Computed values

MnN$_4$Sc$_2$Si in P$\bar{6}$m2 by GGA-PBE (remark: doubtful: it includes the strain energy of another functional's geometry) => ΔH$_f$ -0.75 eV per atom
BiCo$_2$Ti in Fm$\bar{3}$m by GGA-PBE => ΔH$_f$ 0.07 eV per atom
CaHf$_2$O$_6$Pb in Pmm2 by WC (remark: doubtful: it includes the strain energy of another functional's geometry) => ΔH$_f$ -3.15 eV per atom
BaO$_3$Si in Amm2 by GGA-PBEsol => ΔH$_f$ -2.78 eV per atom; vs experiment: BaO3Si (amorphous): formation enthalpy = -376 kcal/mol (298 K, glassy)